[DFT (LDA)] trigonal SrLaCu₂Sb₂ [P-3m1]: near-Fermi-level density of states (DOS, window half-width ≈ 0.2 eV) = 0.386 states/eV per atom
[r2SCAN+SOC] monoclinic Hf₂TiN₂ [C2/m]: near-Fermi-level density of states (DOS, window half-width ≈ 0.2 eV) = 0.390 states/eV per atom
[rMS-RPBEl] rhombohedral palladium(II) selenide (11-20) surface [R3m], t_film = 10.6 Å: near-Fermi-level density of states (DOS, window half-width ≈ 0.2 eV) = 0.451 states/eV per atom
[HISS] hexagonal BaRh₂Sn [P6₃/mmc]: near-Fermi-level density of states (DOS, window half-width ≈ 0.2 eV) = 0.400 states/eV per atom
[DFT (LDA)] Y₂CoAl₄Ge₂, (001)-oriented film, thickness ≈ 10 Å, indices referred to the ordered cell, La substituted for the outermost Y: near-Fermi-level density of states (DOS, window half-width ≈ 0.2 eV) = 0.620 states/eV per atom
[MVS] Mg₄Ag₅Zn, (110)-oriented film, thickness of about 9 Å, with substitution of the outermost Mg by In (remark: doubtful): near-Fermi-level density of states (DOS, window half-width ≈ 0.2 eV) = 0.321 states/eV per atom
[DFT-PBEsol] trigonal V₄In₂CN (10-10) surface [P-3m1], t_film = 10.3 Å: near-Fermi-level density of states (DOS, window half-width ≈ 0.2 eV) = 0.778 states/eV per atom, spin polarization near E_F = 1.61 %, largest on-site spin moment = 0.729 Bohr magnetons
[r2SCAN+SOC] Mg4RhPd2Au [R-3m], (11-20) surface, 11.1 Å film: near-Fermi-level density of states (DOS, window half-width ≈ 0.2 eV) = 0.357 states/eV per atom